DFT results

LAK on r2SCAN geometries predicts that an O atom (bonded to 2 In and 1 Ga; 3.90 Å from the defect) at an O vacancy (charge 0; the missing O was bonded to 2 In, 1 Ga and 1 Zn; nearest metals Zn at 1.8 Å, In at 1.9 Å, In at 2.7 Å, Ga at 3.3 Å and Ga at 3.5 Å) in amorphous InGaZnO4 cooled from the melt at 270 K/ps (remark: such values missed their lab check; a learned potential made the glass; includes a lasting rearrangement of the glass) has a ¹⁷O C_Q of 3.82 MHz.